DFT results

Formula; Space group; Method; Maximum PM-phase persistent d-shell moment [μB]; Largest unscreened (instantaneous) d-shell local moment [μB]
Cu2GaNi5; I4/mmm, #139; PBEsol+DMFT; 0.188; 1.014